DFT (r2SCAN) gives the Cr-Mn-Ir compound CrMn$_2$Ir$_5$ (space group Pbam) a total magnetic moment per atom of 0.28 μ_B/atom.
r²SCAN+rVV10 gives the manganese vanadium sulfide Mn$_2$VS$_6$ (space group C2/m) a V$_{zz}$(Mn) of -1.67 ×10²¹ V/m², an asymmetry parameter of the electric field gradient at Mn of 0.84, a Mn NQCC (absolute value) of 13.3 MHz, a frequency of the uppermost Mn NQR line of 3.61 MHz, a V$_{zz}$(V) of -3.00 ×10²¹ V/m² and an asymmetry parameter of the electric field gradient at V of 0.81.